Calculated properties

At the PBE level, ZrPbO2Se (space group P4/mmm) (at a pressure of 10 GPa) shows a lowest optical phonon frequency at Γ (imaginary shown as negative) of -174.7 1/cm.
At the r²SCAN+D3(BJ) level, antimony telluride (Sb2Te3) (space group Pnma) (remark: doubtful: it includes the strain energy of another functional's geometry) shows an enthalpy of formation of -0.09 eV atom⁻¹. Experiment gives Sb2Te3 (rhombohedral, R-3m) a formation enthalpy of -56.5 kJ/mol (298 K).
According to r2SCAN, NbTaNa2O6 (space group R3) (remark: doubtful) has a mh* (harmonic average over directions) of 3.167 mₑ.
According to PET-OMat-S (machine-learned potential), WO3 (space group Pm-3m) (+2% biaxial strain in the (001) plane) (remark: without LO-TO splitting) has a top zone-centre optical mode of 602 1/cm.
According to r²SCAN+D3(BJ), GaIn3Te2Se2 (space group P3m1) (ε_[1-100] = +1%, uniaxial) has a mh* (harmonic average over directions) of 0.181 mₑ, an E_strain of 0.556 meV atom⁻¹ and a uniaxial stress σ (positive in tension) of 0.593 GPa.
According to RPBE, zinc-blende ZnS has a calculated band gap of 2.17 eV. In the lab, it shows a band gap of 3.67 eV (zinc-blende, 298 K, direct, optical absorption).
At the rigid-ion Morse (force field) level, ordered Mg0.5Zn0.5O (space group P4mm) shows a V/N of 9.3 Å3/atom.
At the PBE+D4 level, epsilon-InSe (space group P-6m2) shows a V/N of 29.2 Å3/atom.
At the CHGNet 0.3.0 (machine-learned potential) level, ordered GaAs0.8Sb0.2 (space group Imm2) shows a V/N of 24.9 Å3/atom.
At the vdW-DF-C09 level, H2NiO2 (space group P-3m1) (ε_biax = +1.5% in the (0001) plane, all other strains zero) shows a lowest optical phonon frequency at Γ (imaginary shown as negative) of 323.7 1/cm.
At the MACE-MPA-0+D3(BJ) (machine-learned potential) level, Sc3YB4O12 (space group R32) shows a V/N of 10.9 Å3/atom.
At the r²SCAN+rVV10 level, SnZrSrPbO6 (space group F-43m) (remark: doubtful) shows a mh* (harmonic average over directions) of 1.448 mₑ.